Computed values

When CrPd₃Pt₄ (I4/mmm) is calculated with r²SCAN, the ωp is 5.15 eV, the Fermi velocity vF (rms) is 3.49 ×10⁵ m/s, the product of resistivity and mean free path is 7.93 ×10⁻¹⁶ Ω m², the lowest free-carrier plasma energy is 4.17 eV, the maximum plasma energy ħω_p is 5.58 eV and the product of bulk resistivity and mean free path (ρ0λ) along the optimal axis is 7.06 ×10⁻¹⁶ Ω m².
When Mg₂VPd₈ (C2/m) is calculated with r²SCAN, the ωp is 2.54 eV, the Fermi velocity vF (rms) is 2.60 ×10⁵ m/s, the product of resistivity and mean free path is 23.0 ×10⁻¹⁶ Ω m², the lowest free-carrier plasma energy is 2.30 eV, the maximum plasma energy ħω_p is 2.81 eV and the product of bulk resistivity and mean free path (ρ0λ) along the optimal axis is 19.0 ×10⁻¹⁶ Ω m².
When Au7Ga5 (P-1) is calculated with r²SCAN, the ωp is 5.48 eV, the Fermi velocity vF (rms) is 8.69 ×10⁵ m/s, the product of resistivity and mean free path is 15.3 ×10⁻¹⁶ Ω m², the lowest free-carrier plasma energy is 5.11 eV, the maximum plasma energy ħω_p is 5.79 eV and the product of bulk resistivity and mean free path (ρ0λ) along the optimal axis is 14.2 ×10⁻¹⁶ Ω m².
When La₈CoRuIr₂ (P2/m) is calculated with r²SCAN, the ωp is 2.45 eV, the Fermi velocity vF (rms) is 3.21 ×10⁵ m/s, the product of resistivity and mean free path is 27.6 ×10⁻¹⁶ Ω m², the lowest free-carrier plasma energy is 2.26 eV, the maximum plasma energy ħω_p is 2.74 eV and the product of bulk resistivity and mean free path (ρ0λ) along the optimal axis is 22.4 ×10⁻¹⁶ Ω m².
When ZrTa5Nb4 (P4/mmm) is calculated with r²SCAN, the ωp is 6.24 eV, the Fermi velocity vF (rms) is 4.65 ×10⁵ m/s, the product of resistivity and mean free path is 6.21 ×10⁻¹⁶ Ω m², the lowest free-carrier plasma energy is 4.21 eV, the maximum plasma energy ħω_p is 7.04 eV and the product of bulk resistivity and mean free path (ρ0λ) along the optimal axis is 4.84 ×10⁻¹⁶ Ω m².
When ScIrBi (F4̄3m) is calculated with r²SCAN, the ωp is 4.42 eV, the Fermi velocity vF (rms) is 4.57 ×10⁵ m/s and the product of resistivity and mean free path is 12.0 ×10⁻¹⁶ Ω m².
We ran r²SCAN on Zr2NiP2 (P63/mmc) and found that its ωp is 2.36 eV, its Fermi velocity vF (rms) is 4.78 ×10⁵ m/s, its product of resistivity and mean free path is 46.3 ×10⁻¹⁶ Ω m², its lowest free-carrier plasma energy is 2.23 eV, its maximum plasma energy ħω_p is 2.43 eV and its product of bulk resistivity and mean free path (ρ0λ) along the optimal axis is 42.9 ×10⁻¹⁶ Ω m².
When La₆Bi₃Te₂Se (C2/m) is calculated with r2SCAN+rVV10, the ωp is 3.07 eV, the Fermi velocity vF (rms) is 5.20 ×10⁵ m/s, the product of resistivity and mean free path is 28.3 ×10⁻¹⁶ Ω m², the lowest free-carrier plasma energy is 2.91 eV, the maximum plasma energy ħω_p is 3.33 eV and the product of bulk resistivity and mean free path (ρ0λ) along the optimal axis is 24.5 ×10⁻¹⁶ Ω m².
We ran r²SCAN on La₁₁Ni₄Ag₉ (Cmmm) and found that its ωp is 2.51 eV, its Fermi velocity vF (rms) is 2.69 ×10⁵ m/s, its product of resistivity and mean free path is 22.8 ×10⁻¹⁶ Ω m², its lowest free-carrier plasma energy is 1.99 eV, its maximum plasma energy ħω_p is 3.21 eV and its product of bulk resistivity and mean free path (ρ0λ) along the optimal axis is 15.5 ×10⁻¹⁶ Ω m².
We ran r²SCAN on SrZn₃Sn₂ (C2/m) and found that its ωp is 2.66 eV, its Fermi velocity vF (rms) is 4.87 ×10⁵ m/s, its product of resistivity and mean free path is 37.6 ×10⁻¹⁶ Ω m², its lowest free-carrier plasma energy is 1.92 eV, its maximum plasma energy ħω_p is 3.47 eV and its product of bulk resistivity and mean free path (ρ0λ) along the optimal axis is 24.3 ×10⁻¹⁶ Ω m².
When Ca₂In₇Sn₂ (C2/m) is calculated with r²SCAN, the ωp is 4.85 eV, the Fermi velocity vF (rms) is 7.66 ×10⁵ m/s, the product of resistivity and mean free path is 17.3 ×10⁻¹⁶ Ω m², the lowest free-carrier plasma energy is 4.57 eV, the maximum plasma energy ħω_p is 5.20 eV and the product of bulk resistivity and mean free path (ρ0λ) along the optimal axis is 15.2 ×10⁻¹⁶ Ω m².
When YMg2Al6 (P6/mmm) is calculated with r²SCAN, the ωp is 5.99 eV, the Fermi velocity vF (rms) is 8.71 ×10⁵ m/s, the product of resistivity and mean free path is 12.8 ×10⁻¹⁶ Ω m², the lowest free-carrier plasma energy is 5.79 eV, the maximum plasma energy ħω_p is 6.35 eV and the product of bulk resistivity and mean free path (ρ0λ) along the optimal axis is 10.9 ×10⁻¹⁶ Ω m².
When Ba₈Pd₂In₃ (C2/m) is calculated with r²SCAN, the ωp is 1.78 eV, the Fermi velocity vF (rms) is 2.58 ×10⁵ m/s, the product of resistivity and mean free path is 43.0 ×10⁻¹⁶ Ω m², the lowest free-carrier plasma energy is 1.60 eV, the maximum plasma energy ħω_p is 1.96 eV and the product of bulk resistivity and mean free path (ρ0λ) along the optimal axis is 36.8 ×10⁻¹⁶ Ω m².
We ran r²SCAN on YIn (Pnma) and found that its ωp is 2.61 eV, its Fermi velocity vF (rms) is 3.65 ×10⁵ m/s, its product of resistivity and mean free path is 28.2 ×10⁻¹⁶ Ω m², its lowest free-carrier plasma energy is 2.39 eV, its maximum plasma energy ħω_p is 2.87 eV and its product of bulk resistivity and mean free path (ρ0λ) along the optimal axis is 22.7 ×10⁻¹⁶ Ω m².
We ran r²SCAN on HoCu2Si2 (I4/mmm) and found that its ωp is 5.01 eV, its Fermi velocity vF (rms) is 7.95 ×10⁵ m/s, its product of resistivity and mean free path is 16.2 ×10⁻¹⁶ Ω m², its lowest free-carrier plasma energy is 4.90 eV, its maximum plasma energy ħω_p is 5.07 eV and its product of bulk resistivity and mean free path (ρ0λ) along the optimal axis is 14.6 ×10⁻¹⁶ Ω m².
We ran r²SCAN on Ca₂ZnGe (P2₁/m) and found that its ωp is 0.57 eV, its Fermi velocity vF (rms) is 2.28 ×10⁵ m/s, its product of resistivity and mean free path is 405 ×10⁻¹⁶ Ω m², its lowest free-carrier plasma energy is 0.32 eV, its maximum plasma energy ħω_p is 0.74 eV and its product of bulk resistivity and mean free path (ρ0λ) along the optimal axis is 285 ×10⁻¹⁶ Ω m².
We ran r²SCAN on Mg₈Pd₂Ag (C2/m) and found that its ωp is 6.27 eV, its Fermi velocity vF (rms) is 9.71 ×10⁵ m/s, its product of resistivity and mean free path is 12.7 ×10⁻¹⁶ Ω m², its lowest free-carrier plasma energy is 5.51 eV, its maximum plasma energy ħω_p is 6.77 eV and its product of bulk resistivity and mean free path (ρ0λ) along the optimal axis is 10.9 ×10⁻¹⁶ Ω m².
We ran r²SCAN on CaNi₂Al₈ (Pbam) and found that its ωp is 3.29 eV, its Fermi velocity vF (rms) is 4.72 ×10⁵ m/s, its product of resistivity and mean free path is 23.0 ×10⁻¹⁶ Ω m², its lowest free-carrier plasma energy is 2.50 eV, its maximum plasma energy ħω_p is 4.10 eV and its product of bulk resistivity and mean free path (ρ0λ) along the optimal axis is 15.6 ×10⁻¹⁶ Ω m².
We ran r²SCAN on Cr3Rh4Ge (I4/mmm) and found that its ωp is 3.26 eV, its Fermi velocity vF (rms) is 2.79 ×10⁵ m/s, its product of resistivity and mean free path is 14.5 ×10⁻¹⁶ Ω m², its lowest free-carrier plasma energy is 2.56 eV, its maximum plasma energy ħω_p is 3.55 eV and its product of bulk resistivity and mean free path (ρ0λ) along the optimal axis is 12.2 ×10⁻¹⁶ Ω m².
We ran r2SCAN+rVV10 on Ca₅Bi₂As₂ (Cmce) and found that its ωp is 2.63 eV, its Fermi velocity vF (rms) is 4.47 ×10⁵ m/s, its product of resistivity and mean free path is 33.6 ×10⁻¹⁶ Ω m², its lowest free-carrier plasma energy is 1.38 eV, its maximum plasma energy ħω_p is 3.24 eV and its product of bulk resistivity and mean free path (ρ0λ) along the optimal axis is 24.1 ×10⁻¹⁶ Ω m².
We ran r²SCAN on MgIrPtB (Amm2) and found that its ωp is 5.21 eV, its Fermi velocity vF (rms) is 8.00 ×10⁵ m/s, its product of resistivity and mean free path is 15.3 ×10⁻¹⁶ Ω m², its lowest free-carrier plasma energy is 3.82 eV, its maximum plasma energy ħω_p is 6.29 eV and its product of bulk resistivity and mean free path (ρ0λ) along the optimal axis is 10.4 ×10⁻¹⁶ Ω m².
We ran r²SCAN on Fe4NiPd2Pt2 (C2/m) and found that its ωp is 5.11 eV, its Fermi velocity vF (rms) is 4.78 ×10⁵ m/s, its product of resistivity and mean free path is 12.3 ×10⁻¹⁶ Ω m², its lowest free-carrier plasma energy is 4.77 eV, its maximum plasma energy ħω_p is 5.34 eV and its product of bulk resistivity and mean free path (ρ0λ) along the optimal axis is 10.2 ×10⁻¹⁶ Ω m².
We ran r2SCAN+U on YbMnSi₂O₇ (C2) and found that its ωp is 0.32 eV, its Fermi velocity vF (rms) is 0.74 ×10⁵ m/s, its product of resistivity and mean free path is 522 ×10⁻¹⁶ Ω m², its lowest free-carrier plasma energy is 0.10 eV, its maximum plasma energy ħω_p is 0.43 eV and its product of bulk resistivity and mean free path (ρ0λ) along the optimal axis is 312 ×10⁻¹⁶ Ω m².
When Ru₂Al₉ (P2₁/c) is calculated with r²SCAN, the ωp is 3.32 eV, the Fermi velocity vF (rms) is 4.23 ×10⁵ m/s, the product of resistivity and mean free path is 20.2 ×10⁻¹⁶ Ω m², the lowest free-carrier plasma energy is 2.58 eV, the maximum plasma energy ħω_p is 3.96 eV and the product of bulk resistivity and mean free path (ρ0λ) along the optimal axis is 15.1 ×10⁻¹⁶ Ω m².
We ran r²SCAN on YCuAg₂ (Cmcm) and found that its ωp is 4.79 eV, its Fermi velocity vF (rms) is 5.93 ×10⁵ m/s, its product of resistivity and mean free path is 13.6 ×10⁻¹⁶ Ω m², its lowest free-carrier plasma energy is 3.29 eV, its maximum plasma energy ħω_p is 5.73 eV and its product of bulk resistivity and mean free path (ρ0λ) along the optimal axis is 10.5 ×10⁻¹⁶ Ω m².
We ran r²SCAN on Ba2Ag4SbAs3 (P-4m2) and found that its ωp is 3.89 eV, its Fermi velocity vF (rms) is 6.74 ×10⁵ m/s, its product of resistivity and mean free path is 23.5 ×10⁻¹⁶ Ω m², its lowest free-carrier plasma energy is 1.34 eV, its maximum plasma energy ħω_p is 4.67 eV and its product of bulk resistivity and mean free path (ρ0λ) along the optimal axis is 16.5 ×10⁻¹⁶ Ω m².
We ran r²SCAN on Y₃Ni₂In₃ (P6̄2m) and found that its ωp is 3.58 eV, its Fermi velocity vF (rms) is 4.12 ×10⁵ m/s, its product of resistivity and mean free path is 17.6 ×10⁻¹⁶ Ω m², its lowest free-carrier plasma energy is 2.66 eV, its maximum plasma energy ħω_p is 4.92 eV and its product of bulk resistivity and mean free path (ρ0λ) along the optimal axis is 9.39 ×10⁻¹⁶ Ω m².
We ran r²SCAN on Ti₂Ru₃Si (Cmmm) and found that its ωp is 2.36 eV, its Fermi velocity vF (rms) is 4.73 ×10⁵ m/s, its product of resistivity and mean free path is 43.9 ×10⁻¹⁶ Ω m², its lowest free-carrier plasma energy is 1.97 eV, its maximum plasma energy ħω_p is 2.56 eV and its product of bulk resistivity and mean free path (ρ0λ) along the optimal axis is 37.3 ×10⁻¹⁶ Ω m².
We ran r²SCAN on SrPtAl₄ (Cmcm) and found that its ωp is 4.89 eV, its Fermi velocity vF (rms) is 8.04 ×10⁵ m/s, its product of resistivity and mean free path is 17.5 ×10⁻¹⁶ Ω m², its lowest free-carrier plasma energy is 3.20 eV, its maximum plasma energy ħω_p is 5.99 eV and its product of bulk resistivity and mean free path (ρ0λ) along the optimal axis is 11.8 ×10⁻¹⁶ Ω m².
When BaAu6Sn8 (R-3) is calculated with r²SCAN, the ωp is 3.54 eV, the Fermi velocity vF (rms) is 5.56 ×10⁵ m/s, the product of resistivity and mean free path is 23.3 ×10⁻¹⁶ Ω m², the lowest free-carrier plasma energy is 3.35 eV, the maximum plasma energy ħω_p is 3.64 eV and the product of bulk resistivity and mean free path (ρ0λ) along the optimal axis is 23.0 ×10⁻¹⁶ Ω m².
When Mo2GeC (P63/mmc) is calculated with r²SCAN, the ωp is 5.23 eV, the Fermi velocity vF (rms) is 5.20 ×10⁵ m/s, the product of resistivity and mean free path is 9.82 ×10⁻¹⁶ Ω m², the lowest free-carrier plasma energy is 5.12 eV, the maximum plasma energy ħω_p is 5.29 eV and the product of bulk resistivity and mean free path (ρ0λ) along the optimal axis is 9.20 ×10⁻¹⁶ Ω m².
When V8Al3 (C2/m) is calculated with r²SCAN, the ωp is 2.40 eV, the Fermi velocity vF (rms) is 1.85 ×10⁵ m/s, the product of resistivity and mean free path is 18.0 ×10⁻¹⁶ Ω m², the lowest free-carrier plasma energy is 1.44 eV, the maximum plasma energy ħω_p is 3.24 eV and the product of bulk resistivity and mean free path (ρ0λ) along the optimal axis is 11.7 ×10⁻¹⁶ Ω m².